Task: estimate the DFT (LDA) result for tetragonal PbIBr (lead bromoiodide) (space group P4/nmm, No. 129) (remark: without LO-TO splitting).
Answer: ω_max(Γ) 121 cm-1